Simulation summary

Q: What does PBEsol on r²SCAN geometries give for an extra Al atom in amorphous Ti42C17N41 (relaxed from the largest voids, mean over sites) (remark: the same calculation in r2SCAN missed its lab check; a learned potential made the glass; some hops end in hardly any well; single hops understate the barrier to diffusion)?
A: The minimum single-hop barrier is 1.31 eV and the solution energy at the saddle point of the lowest-barrier hop, relative to bulk Al is 0.11 eV.

Task: estimate the r²SCAN result for an excess Cu atom in non-crystalline Mo₂C (inserted into the largest voids, then relaxed, average over sites) (remark: this method missed its lab check; a learned potential made the glass; single hops understate the barrier to diffusion).
Answer: minimum single-hop barrier 1.42 eV and solution energy at the saddle point of the lowest-barrier hop, relative to bulk Cu 2.60 eV

Task: estimate the RPBE on r²SCAN geometries result for an excess V atom in non-crystalline TiN (inserted into the largest voids, then relaxed, average over sites) (remark: the same calculation in r2SCAN missed its lab check; a learned potential made the glass; the electronic state varies in some hops; single hops understate the barrier to diffusion).
Answer: minimum single-hop barrier 1.81 eV and solution energy at the saddle point of the lowest-barrier hop, relative to bulk V 1.66 eV

Task: estimate the RPBE on r²SCAN geometries result for an excess La atom in non-crystalline Ru₅₀Ta₅₀ (inserted into the largest voids, then relaxed, average over sites) (remark: the same calculation in r2SCAN missed its lab check; a learned potential made the glass; other atoms move most in some hops; single hops understate the barrier to diffusion).
Answer: minimum single-hop barrier 1.77 eV

Q: What does PBEsol on r²SCAN geometries give for an excess Pd atom in non-crystalline Ta₄N₅ (inserted into the largest voids, then relaxed, average over sites) (remark: the same calculation in r2SCAN missed its lab check; a learned potential made the glass; other atoms move most in some hops; the glass settled further at some sites; single hops understate the barrier to diffusion)?
A: The minimum single-hop barrier is 1.41 eV and the solution energy at the saddle point of the lowest-barrier hop, relative to bulk Pd is 1.76 eV.

Q: What does RPBE on r²SCAN geometries give for an excess Re atom in non-crystalline Ti₄₂C₁₇N₄₁ (inserted into the largest voids, then relaxed, average over sites) (remark: the same calculation in r2SCAN missed its lab check; a learned potential made the glass; single hops understate the barrier to diffusion)?
A: The minimum single-hop barrier is 1.14 eV and the solution energy at the saddle point of the lowest-barrier hop, relative to bulk Re is 2.55 eV.

Q: What does PBEsol on r²SCAN geometries give for an excess Rh atom in non-crystalline Ru₄₆W₂₈N₂₆ (inserted into the largest voids, then relaxed, average over sites) (remark: the same calculation in r2SCAN missed its lab check; a learned potential made the glass; the glass settled further at some sites; single hops understate the barrier to diffusion)?
A: The minimum single-hop barrier is 1.35 eV and the solution energy at the saddle point of the lowest-barrier hop, relative to bulk Rh is 1.82 eV.

Q: What does RPBE on r²SCAN geometries give for an extra Ir atom in amorphous Ta2N (relaxed from the largest voids, mean over sites) (remark: the same calculation in r2SCAN missed its lab check; a learned potential made the glass; other atoms move most in some hops; single hops understate the barrier to diffusion)?
A: The minimum single-hop barrier is 1.39 eV and the solution energy at the saddle point of the lowest-barrier hop, relative to bulk Ir is 0.79 eV.

Q: What does r²SCAN give for an excess Be atom in non-crystalline Ti₄₂C₁₇N₄₁ (inserted into the largest voids, then relaxed, average over sites) (remark: this method missed its lab check; a learned potential made the glass; other atoms move most in some hops; some hops end in hardly any well; some hops don't start from their lowest state; single hops understate the barrier to diffusion)?
A: The minimum single-hop barrier is 0.64 eV and the solution energy at the saddle point of the lowest-barrier hop, relative to bulk Be is 0.08 eV.

Q: What does r²SCAN give for an excess Re atom in non-crystalline Ta₄N₅ (inserted into the largest voids, then relaxed, average over sites) (remark: this method missed its lab check; a learned potential made the glass; the glass settled further at some sites; other atoms move most in some hops; single hops understate the barrier to diffusion)?
A: The minimum single-hop barrier is 1.48 eV and the solution energy at the saddle point of the lowest-barrier hop, relative to bulk Re is 3.13 eV.

Q: What does PBEsol on r²SCAN geometries give for an excess Rh atom in non-crystalline MoN (inserted into the largest voids, then relaxed, average over sites) (remark: the same calculation in r2SCAN missed its lab check; a learned potential made the glass; the glass settled further at some sites; some hops end in hardly any well; single hops understate the barrier to diffusion)?
A: The minimum single-hop barrier is 1.23 eV and the solution energy at the saddle point of the lowest-barrier hop, relative to bulk Rh is 1.84 eV.

Q: What does r²SCAN give for an excess Ta atom in non-crystalline Ta₂N (inserted into the largest voids, then relaxed, average over sites) (remark: this method missed its lab check; a learned potential made the glass; other atoms move most in some hops; the glass settled further at some sites; some hops don't start from their lowest state; single hops understate the barrier to diffusion)?
A: The minimum single-hop barrier is 2.01 eV and the solution energy at the saddle point of the lowest-barrier hop, relative to bulk Ta is 2.11 eV.